{"formula": "NaCaLaF6", "sg": "P3", "xc": "HISS", "lowest optical phonon at the zone centre (negative if imaginary) [cm⁻¹]": 94.84}
{"formula": "CuGeNS", "sg": "P63mc", "xc": "BEEF-vdW", "lowest optical phonon at the zone centre (negative if imaginary) [cm⁻¹]": -177.0}
{"formula": "cubic boron phosphide", "case": "+2% uniaxial deformation along [110], cell otherwise fixed", "experiment": "unstrained BP (F-43m): refractive index = 3.3 (at 496 nm, 298 K, Brewster angle); unstrained BP (zinc-blende, F-43m): electronic permittivity = 8.2", "xc": "BLYP", "lowest optical phonon at the zone centre (negative if imaginary) [cm⁻¹]": 743.7, "mean electronic relative permittivity": 8.849, "long-wavelength refractive index (mean over directions)": 2.975}
{"formula": "AlB2N3", "sg": "I-4m2", "case": "under 3 GPa pressure", "xc": "DFT (PBEsol)", "lowest optical phonon at the zone centre (negative if imaginary) [cm⁻¹]": 330.2, "mean lattice thermal conductivity at 300 K [W/(m K)]": 205.4, "lattice thermal conductivity across the c axis at 300 K [W/(m K)]": 237.1, "mean lattice thermal conductivity at 300 K with a single isotope of each element [W/(m K)]": 220.0}